Calculated properties

NaSbF6 [P312] | HSE06 | theoretical energy band gap: 7.78 eV
MoV2O8 [P-3m1, No. 164] | HSE06 | theoretical energy band gap: 2.55 eV